Computed values

With DFT-PBEsol, we obtain for Si-substituted Hf site at the (-111) twin boundary of monoclinic-phase HfO2 (charge 0e, solute coverage 1/1.32 nm⁻²) (remark: not checked against measurements) a solute binding energy at the most stable site relative to a substitutional site in bulk HfO2, negative if bound of -1.17 eV.